With r2SCAN+U, we obtain for monoclinic NaNpO5P in C2/c, No. 15 a magnitude of the Np spin magnetic moment with spin-orbit coupling of 2.40 Bohr magnetons and a spin contribution to the total magnetic moment with SOC of 2.88 μB per formula unit.
Calculations on hexagonal RuSbU in P-62m, No. 189 with r²SCAN yield a total DOS at the Fermi energy calculated with SOC of 0.70 per eV per atom.